Calculated properties

Task: estimate the LAK on r²SCAN geometries result for an O atom (bonded to 2 In and 2 Zn; 3.92 Å from the defect) at an O vacancy (charge +2; the missing O was bonded to 1 In, 2 Ga and 1 Zn; nearest metals Ga at 1.9 Å, Ga at 2.0 Å, Zn at 2.1 Å, In at 2.5 Å and Zn at 3.7 Å) in low-density amorphous InGaZnO4 (5.24 g/cm³) (remark: such values missed their lab check; a learned potential made the glass; includes a lasting rearrangement of the glass).
Answer: oxygen-17 quadrupolar coupling C_Q -2.11 MHz

Q: What does r²SCAN+rVV10 give for a substrate-free HfO2 film with a thickness of 7 cation layers, cut parallel to the (100) plane of the polar Pca21 crystal (bare slab, polar direction along c) (remark: not checked against measurements)?
A: The mean nearest-neighbor cation–anion distance in cation layer 1 from the surface (two-face average) is 2.046 Å, the mean nearest-neighbor cation–anion distance in cation layer 2 from the surface (two-face average) is 2.110 Å, the mean nearest-neighbor cation–anion distance in cation layer 3 from the surface (two-face average) is 2.124 Å and the mean nearest-neighbor cation–anion distance in cation layer 4 from the surface (two-face average) is 2.126 Å.

Q: What does LAK on r²SCAN geometries give for an In atom (bonded to 5 O; to 6 O without the defect; 2.46 Å from the defect) at an O vacancy holding one H (charge -1; as H on metal; the missing O was bonded to 3 In and 1 Zn; nearest metals In at 1.7 Å, In at 2.3 Å, In at 2.5 Å, In at 2.5 Å and Zn at 3.5 Å) in amorphous indium-zinc oxide (1:1 In:Zn) (remark: such values missed their lab check, which had only other elements; a learned potential made the glass; it may ionize in a larger cell; metals trap two of the electrons, and in HSE06 such forms are almost never as stable as charge +1)?
A: The ¹¹⁵In quadrupolar coupling constant C_Q is -161 MHz.

Q: What does rev-vdW-DF2 give for NH2 adlayer on the Al-terminated Al3Ta (110) facet (slab area 1.4 × 10⁻¹⁴ cm² per cell) (remark: not checked against measurements; the surface itself rearranges; at best metastable in rev-vdW-DF2; may be far too high, as forms that rebuild the surface were set aside)?
A: The average formation energy per adsorbate at a coverage of 15.8 nm⁻², relative to gas-phase NH3 and H2 is -0.29 eV.

Task: estimate the LAK + Boltzmann transport with a constant mean free path result for TiAl2 (I41/amd) (r2SCAN-relaxed structure) (remark: the same calculation in r2SCAN missed its lab check; so anisotropic that a polycrystal's value can lie far from the mean).
Answer: 1/(e·abs(mean RH)) at 295 K 4.12 ×10²² cm⁻³ and Hall mobility per nm of mean free path at 295 K 0.729 cm² V⁻¹ s⁻¹

Task: estimate the r²SCAN-D4//PBE0-D3(BJ) result for the gas-phase reaction Y(iPr)3 → YH(iPr)2 + propene (remark: not checked against measurements).
Answer: ΔrH(298 K) 102.8 kJ/mol

Task: estimate the r²SCAN+rVV10 result for wurtzite BeO with Zn on 16.7% of the cation sites (stress-free, one quasi-random Be40Zn8O48 cell).
Answer: unit-cell volume per cation site 15.09 Å³, axial ratio c/a 1.621 and u_avg (wurtzite internal parameter) 0.3782

Task: estimate the ωB97M(2)//PBE0-D3(BJ) result for the gas-phase reaction SbH2(OMe) → SbH3 + HCHO (remark: not checked against measurements).
Answer: ΔrH(298 K) 87.0 kJ/mol